Simulation summary

- amorphous InGaZnO4 (cooled at 270 K/ps), Ga atom (bonded to 4 O; 3.14 Å from the defect) at interstitial H (charge +1; as a hydroxyl; nearest metals Zn at 2.6 Å, Zn at 2.6 Å, Zn at 2.7 Å, In at 2.9 Å and Ga at 3.1 Å): LAK on r2SCAN geometries (remark: such values missed their lab check; a learned potential made the glass) quadrupole coupling C_Q of ⁷¹Ga -23.8 MHz